Computed values

According to hybrid DFT (HSE06), a nearest-neighbor V_{Al}–Si_{Al} pair in AlN (aluminum nitride) (charge -1, spin 1/2, about C1 symmetry, nucleus: Al with 4 N at 1.87 to 1.90 Å, 1.87 Å from the atom with the most spin, the lower in isotropic coupling's size of 2 such) (remark: the isotropic part lacks core polarization) has an a_iso(²⁷Al) of -28.5 MHz and an axial part b of the aluminum-27 hyperfine interaction (A∥ = A_iso + 2b) of 1.28 MHz.

According to PBEsol on HSE06 geometries, Mo on Al's site in alpha-Al2O3 [R-3c] (charge 0, spin 3/2, about C3 symmetry, nucleus: Al with 6 O at 1.82 to 1.99 Å, 3.27 Å from the atom with the most spin, mean of 3 alike) (remark: the isotropic part lacks core polarization) has an a_iso(²⁷Al) of 6.79 MHz and an axial part b of the aluminum-27 hyperfine interaction (A∥ = A_iso + 2b) of 0.69 MHz.